ScSi2TaO8 (I-4)
functional: r2SCAN-L
calculated band gap: 3.71 eV